Computed values

compound, system, method, result
gaseous CaMe2⁺, "doublet, cation of: dimethylcalcium", ωB97X-D3(BJ), Hirshfeld charge q(Ca) 1.08 e; minimum Hirshfeld partial charge on any one CH3 ligand -0.30 e; highest signed partial charge on one Me ligand (Hirshfeld partitioning) 0.21 e; Ca Hirshfeld spin population 0.11; minimum Hirshfeld spin population on a single methyl ligand 0.03; maximum Hirshfeld spin population on a single CH3 ligand 0.86
gaseous CaCl⁺, "singlet, cation of: calcium monochloride", ωB97X-D3(BJ), Hirshfeld charge q(Ca) 1.30 e; Hirshfeld charge q(Cl) -0.30 e
gaseous CaH⁻, "singlet, anion of: calcium monohydride", ωB97X-D3(BJ), Hirshfeld charge q(Ca) -0.61 e; Hirshfeld charge q(H) -0.39 e